Within r2SCAN+rVV10, a small electron polaron in BiInS3 [P21/m] (remark: no self-trapped carrier was found) is found to have a trapping energy of 0.00 eV.
Within r²SCAN, a small electron polaron in Ag2MgSnS4 [I-4] (remark: no self-trapped carrier was found) is found to have a trapping energy of 0.00 eV.
A self-trapped electron in C12H12CaN2O8 [P21/c] was studied in r2SCAN+rVV10, where its trapping energy equals 0.36 eV, its level below conduction band equals 0.93 eV, its distortion energy equals 0.57 eV and its hopping barrier equals 0.36 eV.
Within r²SCAN, a self-trapped hole in Bi4Ta2O11 [P-1] is found to have a trapping energy of 0.60 eV, a level above valence band of 1.36 eV, a distortion energy of 0.76 eV and a hopping barrier of 0.16 eV.